DFT results

- AlMnS2ScSe2 [P1, no. 1]: BEEF-vdW (remark: doubtful: the cell and its end members may not have kept one structure) enthalpy of mixing ΔH_mix from the P1 end members MnSc2S2Se2 and MnAl2S2Se2 3.974 meV per atom